DFT results

We ran transition-state theory on optB88-vdW//r2SCAN+rVV10 (no better than guessing on published processes) on the initial uptake of (2,4-dimethylpentadienyl)(ethylcyclopentadienyl)ruthenium with no inhibitor on pair of bare Ru(0001) and, as its reference, amorphous TiO2 with 4.1 OH/nm² (precursor pressure at the surface 10 Pa) (remark: r2SCAN+rVV10 missed its lab check on sticking probabilities; first steps on ideal surfaces, not a film's selectivity; one patch of a glass that a learned potential made; this approach missed its lab check on selectivity; uptake on Ru(0001) may be too high; uptake on TiO2 is rough) and found that its log10 of the uptake selectivity for Ru(0001) over TiO2 (ratio of rates) at 250 °C is 0.1 and its log10 of the uptake selectivity for Ru(0001) over TiO2 (ratio of rates) at 350 °C is 0.3.